Calculated properties

At the r²SCAN level, the (20-1) face of Hf2OZr2 (#12) shows a γ_surf of 1.86 J m-2.
At the r²SCAN level, the (10-14) face of In2MgN2 (#166) shows a γ_surf of 0.90 J m-2.
According to r²SCAN+rVV10, the (100) surface of Sr4SnAs4 (P-43n) (remark: may be polar) has a γ_surf of 0.64 J m-2.
At the r²SCAN level, the (11-20) surface of Mg4HgS5 (R3m) shows a γ_surf of 0.57 J m-2.